| Formula | Symmetry | Case | Method | Remark | Result |
|---|---|---|---|---|---|
| Na2Pd3Sn5 | Pnma | gap: HSE06 | Meep, on r2SCAN | - | mask-induced best-focus difference between two pitches 12.8 nm; contrast of the reticle's dense line/space pattern 93.6 % |
| NdPd2O4 | #88 | gap: HSE06 | an index that was given by hand | with an index that was given by hand | mask-induced best-focus difference between two pitches 6.5 nm; thickness needed to block 193 nm light to OD 3 78 nm; contrast of the reticle's dense line/space pattern 99.4 %; index of refraction of the film at 193 nm 1.98; film extinction coefficient at 193 nm 1.35 |
| gamma-Nb4N3 | - | gap: HSE06 | Meep, on r2SCAN | - | mask-induced best-focus difference between two pitches 5.5 nm; contrast of the reticle's dense line/space pattern 96.6 % |
| Mn2Pd5Cu | #65 | gap: HSE06 | Meep, on r2SCAN | - | mask-induced best-focus difference between two pitches 13.0 nm; contrast of the reticle's dense line/space pattern 94.1 % |
| HfSiAs | #129 | gap: HSE06 | Meep, on r2SCAN | - | mask-induced best-focus difference between two pitches 8.8 nm; contrast of the reticle's dense line/space pattern 91.5 % |
| BaZn2Sb2 | #62 | gap: HSE06 | Meep, on r2SCAN with the gap of HSE06 | - | mask-induced best-focus difference between two pitches 13.8 nm; contrast of the reticle's dense line/space pattern 92.7 % |
| BaMnTeO6 | #149 | gap: HSE06 | Meep, on r2SCAN+U with the gap of HSE06 | - | mask-induced best-focus difference between two pitches 14.8 nm; contrast of the reticle's dense line/space pattern 100 % |
| Na3Pd2O4 | #63 | gap: own | Meep, on r2SCAN | - | mask-induced best-focus difference between two pitches 6.7 nm; contrast of the reticle's dense line/space pattern 97.5 % |
| Y6N5 | C2/m | gap: HSE06 | an index that was given by hand | with an index that was given by hand | mask-induced best-focus difference between two pitches 17.7 nm; thickness needed to block 193 nm light to OD 3 82 nm; index of refraction of the film at 193 nm 5.10 |
| Ba2GdRuO6 | Fm-3m | gap: HSE06 | an index that was given by hand | with an index that was given by hand | mask-induced best-focus difference between two pitches 15.8 nm; thickness needed to block 193 nm light to OD 3 155 nm; contrast of the reticle's dense line/space pattern 100 %; index of refraction of the film at 193 nm 2.00 |
| Ca3Be2Ge4 | #12 | gap: HSE06 | Meep, on r2SCAN | - | mask-induced best-focus difference between two pitches 9.4 nm; contrast of the reticle's dense line/space pattern 93.4 % |
| Ta2PdAl3 | #194 | gap: HSE06 | Meep, on PBEsol | - | mask-induced best-focus difference between two pitches 6.6 nm; contrast of the reticle's dense line/space pattern 93.4 % |